With HSE06, we obtain for the Zr$_{Hf}$–Ti$_{Hf}$ pair in polar orthorhombic HfO$_{2}$ [Pca2$_{1}$, orthorhombic] (q = +1, S = 1/2, approximately C1 symmetry) (remark: a lower, rearranged state exists; the electron may be partly the host's own) a net unpaired spin on all hafnium atoms combined of -0.02 electrons, a net unpaired spin on all oxygen atoms combined of 1.06 electrons, a net unpaired spin on all titanium atoms combined of -0.04 electrons and a net unpaired spin on all zirconium atoms combined of 0.00 electrons.
With rev-vdW-DF2, we obtain for the band of the antisymmetric C-H stretch of CH3 bonded to Hf (2 modes per cell) at the reacting site after the step O-H* + Hf(MeCp)2Me(OMe) → O-Hf(MeCp)2Me* + MeOH on OH-terminated α-cristobalite SiO$_{2}$(101) with 4.9 single Si-OH groups per nm² (computational cell 1.6 nm² in area) (remark: not checked against measurements; the product may have lower forms) an infrared intensity I$_{⊥}$ (per cell, field perpendicular to the surface plane) of 9.5 km/mol.